{"compound": "diopside (CaMgSi₂O₆)", "space_group": "C2/c", "method": "DD-RSH-CAM", "computed bandgap difference (lowest direct − fundamental, DD-RSH-CAM) [eV]": 0.00}
{"compound": "wurtzite BP", "space_group": "P6₃mc", "method": "DD-RSH-CAM", "computed bandgap difference (lowest direct − fundamental, DD-RSH-CAM) [eV]": 1.93}
{"compound": "Cl", "space_group": "Cmce", "method": "DD-RSH-CAM", "computed bandgap difference (lowest direct − fundamental, DD-RSH-CAM) [eV]": 0.02}
{"compound": "NaGeBO₄", "space_group": "I4̄", "method": "DD-RSH-CAM with spin-orbit coupling", "computed bandgap difference (lowest direct − fundamental, DD-RSH-CAM) [eV]": 0.33}
{"compound": "ZrSi₂O₆", "space_group": "C2/c", "method": "DD-RSH-CAM with spin-orbit coupling", "computed bandgap difference (lowest direct − fundamental, DD-RSH-CAM) [eV]": 0.11}
{"compound": "Ba₂O(SeO₄)", "space_group": "C2/m", "method": "DD-RSH-CAM with spin-orbit coupling", "computed bandgap difference (lowest direct − fundamental, DD-RSH-CAM) [eV]": 0.03}
{"compound": "LuSnSbO₆", "space_group": "P312", "method": "DD-RSH-CAM with spin-orbit coupling", "computed bandgap difference (lowest direct − fundamental, DD-RSH-CAM) [eV]": 0.00}
{"compound": "RbErS₂", "space_group": "R3̄m", "method": "DD-RSH-CAM", "remark": "4f levels left out", "computed bandgap difference (lowest direct − fundamental, DD-RSH-CAM) [eV]": 0.84}